Cs1 Cu3 S4 Ti1 (P21/m, no. 11)
functional: r²SCAN shifted to the HSE06 gap
refractive index at long wavelengths: 2.42
electronic permittivity: 5.84
refractive index at 589 nm: 2.64
birefringence at long wavelengths: 0.259
birefringence at 589 nm: 0.369
Abbe number: 6.7

spinel nickel germanate
functional: r²SCAN+U shifted to the HSE06 gap
refractive index at long wavelengths: 1.99
electronic permittivity: 3.94
refractive index at 589 nm: 2.03
Abbe number: 34
onset of direct absorption at 1 per μm: 4.79 eV
calculated onset above band gap: 0.89 eV

La2GeBrCl (P3m1)
functional: r²SCAN+rVV10 shifted to the HSE06 gap
refractive index at long wavelengths: 3.23
electronic permittivity: 10.4
refractive index at 589 nm: 2.89
birefringence at long wavelengths: 0.649
birefringence at 589 nm: 1.066
onset of direct absorption at 1 per μm: 0.88 eV

F6 In1 V1 (Fm-3m, no. 225)
functional: r²SCAN+U shifted to the HSE06 gap
refractive index at long wavelengths: 1.43
electronic permittivity: 2.04
refractive index at 589 nm: 1.44
Abbe number: 66
onset of direct absorption at 1 per μm: 3.85 eV
calculated onset above band gap: 0.18 eV

Ag2 Np1 O6 Pb2 (C2/m, no. 12)
functional: r²SCAN shifted to the HSE06 gap
refractive index at long wavelengths: 2.07
electronic permittivity: 4.30
refractive index at 589 nm: 2.15
birefringence at long wavelengths: 0.111
birefringence at 589 nm: 0.135
Abbe number: 18

Bi2TeO5 (P21/c)
functional: r²SCAN shifted to the HSE06 gap
refractive index at long wavelengths: 2.29
electronic permittivity: 5.24
refractive index at 589 nm: 2.40
birefringence at long wavelengths: 0.107
birefringence at 589 nm: 0.136
Abbe number: 14
measured: Bi2TeO5 (smirnite, Aem2): refractive index = 2.36 (at 589 nm, middle principal value)

Rb3K2OsO6 (C2/m)
functional: r²SCAN shifted to the HSE06 gap
refractive index at long wavelengths: 2.27
electronic permittivity: 5.15
refractive index at 589 nm: 1.69
birefringence at long wavelengths: 0.267
birefringence at 589 nm: 0.487
onset of direct absorption at 1 per μm: 1.40 eV

Be2 Cl8 Na1 Tl3 (P-3m1, no. 164)
functional: r²SCAN+rVV10 shifted to the HSE06 gap
refractive index at long wavelengths: 1.88
electronic permittivity: 3.53
refractive index at 589 nm: 1.92
birefringence at long wavelengths: 0.044
birefringence at 589 nm: 0.047
Abbe number: 29

In2 O7 Rb2 Sc2 (P-31m, no. 162)
functional: r²SCAN shifted to the HSE06 gap
refractive index at long wavelengths: 1.89
electronic permittivity: 3.59
refractive index at 589 nm: 1.94
birefringence at long wavelengths: 0.053
birefringence at 589 nm: 0.061
Abbe number: 29

O6 Pt1 Y2 Zn1 (P21/c, no. 14)
functional: r²SCAN shifted to the HSE06 gap
refractive index at long wavelengths: 2.23
electronic permittivity: 4.98
refractive index at 589 nm: 2.30
birefringence at long wavelengths: 0.065
birefringence at 589 nm: 0.073
Abbe number: 23

Al2 Cl8 Ti1 (P21/c, no. 14)
functional: r²SCAN+U+rVV10 shifted to the HSE06 gap
refractive index at long wavelengths: 1.70
electronic permittivity: 2.91
refractive index at 589 nm: 1.73
birefringence at long wavelengths: 0.034
birefringence at 589 nm: 0.037
Abbe number: 43

Ba3Mn2IrO9 (R-3m)
functional: r²SCAN+U shifted to the HSE06 gap
refractive index at long wavelengths: 2.39
electronic permittivity: 5.70
refractive index at 589 nm: 2.75
birefringence at long wavelengths: 0.345
birefringence at 589 nm: 0.948
onset of direct absorption at 1 per μm: 1.69 eV